We ran DFT-r2SCAN on Mg26O25 (R-3) and found that its D_calc is 3.53 g/cc, its energy relative to competing phases is 28 meV atom⁻¹ and its cohesive energy Ec is 5.15 eV/atom.

We ran r²SCAN+U on GeNiO6Te (#163) and found that its D_calc is 6.19 g/cc and its energy relative to competing phases is 18 meV atom⁻¹.

When Ti3AgAu2Al3 (Cmcm) is calculated with DFT-r2SCAN, the D_calc is 7.88 g/cc, the cohesive energy Ec is 4.06 eV/atom and the total DOS at the Fermi energy is 0.659 per eV per atom.

We ran DFT-r2SCAN on Ba3LaBC25F5 (R3) and found that its D_calc is 3.87 g/cc, its energy relative to competing phases is 38 meV atom⁻¹, its cohesive energy Ec is 6.96 eV/atom and its total DOS at the Fermi energy is 0.21 per eV per atom.

When AlMg2NO2 (#139) is calculated with DFT-r2SCAN, the D_calc is 3.78 g/cc, the energy relative to competing phases is 132 meV atom⁻¹ and the cohesive energy Ec is 5.31 eV/atom.

We ran DFT-r2SCAN on AsCoTi (#62) and found that its D_calc is 7.57 g/cc, its cohesive energy Ec is 4.86 eV/atom and its total DOS at the Fermi energy is 0.189 per eV per atom.

We ran DFT-r2SCAN on ordered Hf5Ta0.5Nb0.5Si10As2 (#2) and found that its D_calc is 8.19 g/cc, its energy relative to competing phases is 28 meV atom⁻¹, its cohesive energy Ec is 5.68 eV/atom and its total DOS at the Fermi energy is 0.16 per eV per atom.

When Bi4Al5Ir3O18 (P2) is calculated with DFT-r2SCAN, the D_calc is 7.87 g/cc, the energy relative to competing phases is 103 meV atom⁻¹ and the cohesive energy Ec is 5.24 eV/atom.

When ordered Ga0.5Al0.5IrTe4 (#10) is calculated with r²SCAN+rVV10, the D_calc is 8.19 g/cc, the energy relative to competing phases is 76 meV atom⁻¹, the cohesive energy Ec is 3.80 eV/atom and the total DOS at the Fermi energy is 0.43 per eV per atom.

We ran DFT-r2SCAN on BeGeLa2O6 (#148) and found that its D_calc is 7.07 g/cc, its energy relative to competing phases is 152 meV atom⁻¹ and its cohesive energy Ec is 6.21 eV/atom.

We ran DFT-r2SCAN on AlCoNiSi2 (#156) and found that its D_calc is 5.47 g/cc, its energy relative to competing phases is 24 meV atom⁻¹, its cohesive energy Ec is 4.95 eV/atom and its total DOS at the Fermi energy is 0.26 per eV per atom.

When La3InSe6 (Cmc21) is calculated with r²SCAN+rVV10, the D_calc is 5.56 g/cc, the energy relative to competing phases is 27 meV atom⁻¹ and the cohesive energy Ec is 5.07 eV/atom.

When Cu2Ti8Se16I (R3m) is calculated with r²SCAN+rVV10, the D_calc is 4.62 g/cc, the energy relative to competing phases is 53 meV atom⁻¹, the cohesive energy Ec is 4.54 eV/atom and the total DOS at the Fermi energy is 0.34 per eV per atom.

When Cr3Ge2Ru2 (#123) is calculated with DFT-r2SCAN, the D_calc is 8.31 g/cc, the energy relative to competing phases is 171 meV atom⁻¹, the cohesive energy Ec is 4.43 eV/atom and the total DOS at the Fermi energy is 0.49 per eV per atom.

When O20SiV7 (#1) (no spin) is calculated with r²SCAN+U, the D_calc is 3.05 g/cc.

When Bi4O13PdS2 (#81) is calculated with DFT-r2SCAN, the D_calc is 6.18 g/cc, the energy relative to competing phases is 169 meV atom⁻¹ and the cohesive energy Ec is 4.02 eV/atom.